Computed values

formula & space group & case & theory & remark & result \\
\hline
MnNiP & P-62m & Sb substituting for P (next to 3 Mn and 6 Ni), 1 in 9 & PBE & - & density of states within about 0.4 eV of the Fermi level 0.658 states/eV per atom; spin polarisation near the Fermi level -41.84 %; net spin moment of the cell 21.06 μB; largest spin moment on one atom 2.408 μB \\
Ta2V2CN3 & No. 42 & - & r2SCAN & doubtful & density of states within about 0.4 eV of the Fermi level 0.396 states/eV per atom \\